1. NiAg3 in P4/mmm, No. 123: PBEsol (remark: without LO-TO splitting) highest Γ-point phonon frequency 223 cm⁻¹
2. Rh2CuPb in Fm-3m: PET-OMat-S (machine-learned potential) (remark: without LO-TO splitting) highest Γ-point phonon frequency 174 cm⁻¹
3. Sr3PbO4 in Amm2, No. 38: r²SCAN (remark: without LO-TO splitting) highest Γ-point phonon frequency 288 cm⁻¹
4. YScPdCu in Amm2: PBEsol (remark: without LO-TO splitting) highest Γ-point phonon frequency 195 cm⁻¹
5. FrKBr2 in R-3m, No. 166: PET-MAD-S 1.6+D3(BJ) (machine-learned potential) (remark: without LO-TO splitting) highest Γ-point phonon frequency 113 cm⁻¹
6. HfTi2SiC4 in P3m1, No. 156: PET-OMat-S (machine-learned potential) (remark: without LO-TO splitting) highest Γ-point phonon frequency 795 cm⁻¹
7. Hg2Zn4SeTe5 in P3m1, No. 156: SOGGA (remark: without LO-TO splitting) highest Γ-point phonon frequency 221 cm⁻¹
8. Rb2AuCuSe2 in C2/m: HSE06 (remark: without LO-TO splitting) highest Γ-point phonon frequency 304 cm⁻¹